At the scalar-relativistic CCSD(T) level, a two-atom system of uncharged Ne and Tl in free space (lowest electronic state found, classical scattering, repulsive part of the potential, vs. center-of-mass energy) (remark: not checked against measurements) shows a momentum-transfer cross section (at 100 eV) of 3.78 Å², a momentum-transfer cross section (at 300 eV) of 2.26 Å², a momentum-transfer cross section (at 1000 eV) of 1.15 Å² and a momentum-transfer cross section (at 3000 eV) of 0.566 Å².
According to scalar-relativistic r2SCAN, a two-atom system of uncharged P and K in free space (lowest electronic state found, classical scattering, repulsive part of the potential, vs. center-of-mass energy) (remark: not checked against measurements) has a momentum-transfer cross section (at 100 eV) of 3.38 Å², a momentum-transfer cross section (at 300 eV) of 1.91 Å², a momentum-transfer cross section (at 1000 eV) of 0.814 Å² and a momentum-transfer cross section (at 3000 eV) of 0.351 Å².
At the scalar-relativistic PBE0 level, a two-atom system of uncharged B and In in free space (lowest electronic state found, classical scattering, repulsive part of the potential, vs. center-of-mass energy) (remark: not checked against measurements) shows a momentum-transfer cross section (at 100 eV) of 2.56 Å², a momentum-transfer cross section (at 300 eV) of 1.44 Å², a momentum-transfer cross section (at 1000 eV) of 0.671 Å² and a momentum-transfer cross section (at 3000 eV) of 0.285 Å².
According to scalar-relativistic PBE0, a two-atom system of uncharged Te and Cs in free space (lowest electronic state found, classical scattering, repulsive part of the potential, vs. center-of-mass energy) (remark: not checked against measurements) has a momentum-transfer cross section (at 100 eV) of 6.48 Å², a momentum-transfer cross section (at 300 eV) of 3.98 Å², a momentum-transfer cross section (at 1000 eV) of 2.18 Å² and a momentum-transfer cross section (at 3000 eV) of 1.15 Å².
According to scalar-relativistic ωB97M-V, a two-atom system of uncharged Lu and Au in free space (lowest electronic state found, classical scattering, repulsive part of the potential, vs. center-of-mass energy) (remark: not checked against measurements) has a momentum-transfer cross section (at 100 eV) of 5.37 Å², a momentum-transfer cross section (at 300 eV) of 3.58 Å², a momentum-transfer cross section (at 1000 eV) of 2.16 Å² and a momentum-transfer cross section (at 3000 eV) of 1.28 Å².
At the scalar-relativistic MP2 level, a two-atom system of uncharged B and I in free space (lowest electronic state found, classical scattering, repulsive part of the potential, vs. center-of-mass energy) (remark: not checked against measurements) shows a momentum-transfer cross section (at 100 eV) of 2.94 Å², a momentum-transfer cross section (at 300 eV) of 1.60 Å², a momentum-transfer cross section (at 1000 eV) of 0.725 Å² and a momentum-transfer cross section (at 3000 eV) of 0.303 Å².
According to scalar-relativistic CCSD(T), a two-atom system of uncharged Sn and Hg in free space (lowest electronic state found, classical scattering, repulsive part of the potential, vs. center-of-mass energy) (remark: not checked against measurements) has a momentum-transfer cross section (at 100 eV) of 5.87 Å² and a momentum-transfer cross section (at 300 eV) of 3.89 Å².
According to scalar-relativistic PBE0, an isolated pair of neutral H and Hg atoms (lowest electronic state found, classical scattering by the repulsive part of the potential, by centre-of-mass energy) (remark: not checked against measurements) has a momentum-transfer cross section (at 100 eV) of 1.23 Å², a momentum-transfer cross section (at 300 eV) of 0.613 Å², a momentum-transfer cross section (at 1000 eV) of 0.239 Å² and a momentum-transfer cross section (at 3000 eV) of 0.0878 Å².
According to scalar-relativistic Hartree-Fock, a two-atom system of uncharged Mn and Br in free space (lowest electronic state found, classical scattering, repulsive part of the potential, vs. center-of-mass energy) (remark: not checked against measurements) has a momentum-transfer cross section (at 100 eV) of 4.01 Å², a momentum-transfer cross section (at 300 eV) of 2.43 Å², a momentum-transfer cross section (at 1000 eV) of 1.27 Å² and a momentum-transfer cross section (at 3000 eV) of 0.624 Å².
According to scalar-relativistic PBE0, a two-atom system of uncharged Mo and In in free space (lowest electronic state found, classical scattering, repulsive part of the potential, vs. center-of-mass energy) (remark: not checked against measurements) has a momentum-transfer cross section (at 100 eV) of 5.26 Å², a momentum-transfer cross section (at 300 eV) of 3.28 Å², a momentum-transfer cross section (at 1000 eV) of 1.85 Å² and a momentum-transfer cross section (at 3000 eV) of 1.01 Å².
At the scalar-relativistic ωB97M-V level, a two-atom system of uncharged Sr and In in free space (lowest electronic state found, classical scattering, repulsive part of the potential, vs. center-of-mass energy) (remark: not checked against measurements) shows a momentum-transfer cross section (at 100 eV) of 5.28 Å², a momentum-transfer cross section (at 300 eV) of 3.24 Å², a momentum-transfer cross section (at 1000 eV) of 1.81 Å² and a momentum-transfer cross section (at 3000 eV) of 0.953 Å².
According to scalar-relativistic MP2, a two-atom system of uncharged H and Cs in free space (lowest electronic state found, classical scattering, repulsive part of the potential, vs. center-of-mass energy) (remark: not checked against measurements; less sure, as one determinant describes the pair poorly) has a momentum-transfer cross section (at 1000 eV) of 0.222 Å² and a momentum-transfer cross section (at 3000 eV) of 0.0715 Å².
At the scalar-relativistic MP2 level, a two-atom system of uncharged Be and Xe in free space (lowest electronic state found, classical scattering, repulsive part of the potential, vs. center-of-mass energy) (remark: not checked against measurements; less sure, as one determinant describes the pair poorly) shows a momentum-transfer cross section (at 1000 eV) of 0.640 Å² and a momentum-transfer cross section (at 3000 eV) of 0.259 Å².
At the scalar-relativistic PBE0 level, an isolated pair of neutral P and La atoms (lowest electronic state found, classical scattering by the repulsive part of the potential, by centre-of-mass energy) (remark: not checked against measurements) shows a momentum-transfer cross section (at 100 eV) of 4.59 Å², a momentum-transfer cross section (at 300 eV) of 2.70 Å², a momentum-transfer cross section (at 1000 eV) of 1.32 Å² and a momentum-transfer cross section (at 3000 eV) of 0.632 Å².
According to scalar-relativistic PBE0, a two-atom system of uncharged Si and Zn in free space (lowest electronic state found, classical scattering, repulsive part of the potential, vs. center-of-mass energy) (remark: not checked against measurements) has a momentum-transfer cross section (at 100 eV) of 2.99 Å², a momentum-transfer cross section (at 300 eV) of 1.78 Å², a momentum-transfer cross section (at 1000 eV) of 0.898 Å² and a momentum-transfer cross section (at 3000 eV) of 0.417 Å².
At the scalar-relativistic LDA level, a two-atom system of uncharged Ge and Ru in free space (lowest electronic state found, classical scattering, repulsive part of the potential, vs. center-of-mass energy) (remark: not checked against measurements) shows a momentum-transfer cross section (at 100 eV) of 4.23 Å², a momentum-transfer cross section (at 300 eV) of 2.72 Å², a momentum-transfer cross section (at 1000 eV) of 1.48 Å² and a momentum-transfer cross section (at 3000 eV) of 0.801 Å².
According to scalar-relativistic PBE0, an isolated pair of neutral Se and Br atoms (lowest electronic state found, classical scattering by the repulsive part of the potential, by centre-of-mass energy) (remark: not checked against measurements) has a momentum-transfer cross section (at 100 eV) of 4.35 Å², a momentum-transfer cross section (at 300 eV) of 2.65 Å², a momentum-transfer cross section (at 1000 eV) of 1.43 Å² and a momentum-transfer cross section (at 3000 eV) of 0.749 Å².
According to scalar-relativistic r2SCAN, a two-atom system of uncharged K and Ir in free space (lowest electronic state found, classical scattering, repulsive part of the potential, vs. center-of-mass energy) (remark: not checked against measurements) has a momentum-transfer cross section (at 100 eV) of 4.14 Å², a momentum-transfer cross section (at 300 eV) of 2.64 Å², a momentum-transfer cross section (at 1000 eV) of 1.48 Å² and a momentum-transfer cross section (at 3000 eV) of 0.772 Å².
At the scalar-relativistic CCSD(T) level, a two-atom system of uncharged As and Os in free space (lowest electronic state found, classical scattering, repulsive part of the potential, vs. center-of-mass energy) (remark: not checked against measurements) shows a momentum-transfer cross section (at 100 eV) of 4.71 Å², a momentum-transfer cross section (at 300 eV) of 3.06 Å² and a momentum-transfer cross section (at 1000 eV) of 1.73 Å².
At the scalar-relativistic r2SCAN level, an isolated pair of neutral Mn and W atoms (lowest electronic state found, classical scattering by the repulsive part of the potential, by centre-of-mass energy) (remark: not checked against measurements) shows a momentum-transfer cross section (at 100 eV) of 3.81 Å², a momentum-transfer cross section (at 300 eV) of 2.56 Å², a momentum-transfer cross section (at 1000 eV) of 1.52 Å² and a momentum-transfer cross section (at 3000 eV) of 0.840 Å².
At the scalar-relativistic r2SCAN level, a two-atom system of uncharged Rh and Pb in free space (lowest electronic state found, classical scattering, repulsive part of the potential, vs. center-of-mass energy) (remark: not checked against measurements) shows a momentum-transfer cross section (at 100 eV) of 5.70 Å², a momentum-transfer cross section (at 300 eV) of 3.74 Å², a momentum-transfer cross section (at 1000 eV) of 2.15 Å² and a momentum-transfer cross section (at 3000 eV) of 1.21 Å².
According to scalar-relativistic ωB97M-V, a two-atom system of uncharged Te and Ba in free space (lowest electronic state found, classical scattering, repulsive part of the potential, vs. center-of-mass energy) (remark: not checked against measurements) has a momentum-transfer cross section (at 100 eV) of 6.56 Å², a momentum-transfer cross section (at 300 eV) of 4.00 Å², a momentum-transfer cross section (at 1000 eV) of 2.18 Å² and a momentum-transfer cross section (at 3000 eV) of 1.15 Å².
According to scalar-relativistic Hartree-Fock, a two-atom system of uncharged As and Hf in free space (lowest electronic state found, classical scattering, repulsive part of the potential, vs. center-of-mass energy) (remark: not checked against measurements) has a momentum-transfer cross section (at 100 eV) of 4.75 Å², a momentum-transfer cross section (at 300 eV) of 2.99 Å², a momentum-transfer cross section (at 1000 eV) of 1.68 Å² and a momentum-transfer cross section (at 3000 eV) of 0.942 Å².
According to scalar-relativistic r2SCAN, a two-atom system of uncharged Co and Ba in free space (lowest electronic state found, classical scattering, repulsive part of the potential, vs. center-of-mass energy) (remark: not checked against measurements) has a momentum-transfer cross section (at 100 eV) of 4.10 Å², a momentum-transfer cross section (at 300 eV) of 2.70 Å², a momentum-transfer cross section (at 1000 eV) of 1.54 Å² and a momentum-transfer cross section (at 3000 eV) of 0.816 Å².